Ga$_{9}$Pt$_{2}$Y$_{3}$ (No. 71) was studied in r2SCAN+rVV10, where its mass per unit volume equals 8.44 g cm⁻³, its formation energy with respect to competing phases equals 8 meV per atom, its atomisation energy per atom equals 4.53 eV/atom and its electronic DOS g(E$_{F}$) equals 0.28 per eV per atom.
Within r2SCAN+D4, 1T-ZrTe2 (P-3m1) is found to have a mass per unit volume of 6.08 g cm⁻³, a formation energy with respect to competing phases of -78 meV per atom and an electronic DOS g(E$_{F}$) of 0.17 per eV per atom. Experiment gives it a density of 6.38 g/cm³.
Within DFT-r2SCAN, AuBaO$_{2}$ (No. 12) is found to have a mass per unit volume of 8.42 g cm⁻³, a formation energy with respect to competing phases of 54 meV per atom and an atomisation energy per atom of 4.42 eV/atom.
Within DFT-r2SCAN, Ti4NiBi2 (I4/mcm) is found to have a mass per unit volume of 8.15 g cm⁻³, a formation energy with respect to competing phases of -42 meV per atom, an atomisation energy per atom of 4.32 eV/atom and an electronic DOS g(E$_{F}$) of 0.55 per eV per atom.
Fe$_{3}$Ni$_{2}$ (No. 123) was studied in DFT-r2SCAN, where its mass per unit volume equals 8.36 g cm⁻³, its formation energy with respect to competing phases equals 18 meV per atom, its atomisation energy per atom equals 4.73 eV/atom and its electronic DOS g(E$_{F}$) equals 0.67 per eV per atom.
Within r2SCAN+rVV10, Bi$_{14}$Se$_{8}$Te$_{13}$ (No. 148) is found to have a mass per unit volume of 7.53 g cm⁻³, a formation energy with respect to competing phases of 7 meV per atom and an atomisation energy per atom of 2.91 eV/atom.
Within r2SCAN+rVV10, CuKTe (No. 11) (ISPIN = 1) is found to have a mass per unit volume of 4.81 g cm⁻³ and an atomisation energy per atom of 3.13 eV/atom.
Within DFT-r2SCAN, Ni8Ir2Ge (C2/m) is found to have a mass per unit volume of 12.19 g cm⁻³, a formation energy with respect to competing phases of 40 meV per atom, an atomisation energy per atom of 5.09 eV/atom and an electronic DOS g(E$_{F}$) of 1.09 per eV per atom.